Computed values

Q: What does r2SCAN+rVV10 give for the etch step (*O)2Si(OH)2 + COF2(g) → (*O)2SiF(OH) + COF(OH)(g) (COF2 replacing OH) on α-quartz SiO2(0001) with 9.7 geminal silanols per nm² (1.44 nm² cell)?
A: The change in zero-point energy from the adsorbed state to the transition state is -0.04 eV, the difference in zero-point vibrational energy between the transition state and the separated reactants is -0.01 eV, the ΔZPE_ads (before reaction) is 0.03 eV and the ZPE(separated products) − ZPE(separated reactants) is 0.02 eV.

Task: estimate the r2SCAN+rVV10 result for the etch step (*Si)SiI3 + I(g) → *Si• + SiI4(g) (I• breaking the last Si-Si back bond; once the site has reacted with 2 HI) on Si(100)-(2×1), with one H on each dimer atom (1.18 nm² cell) (remark: its electronic state is in doubt; other bonds change too).
Answer: change in zero-point energy from the adsorbed state to the transition state -0.04 eV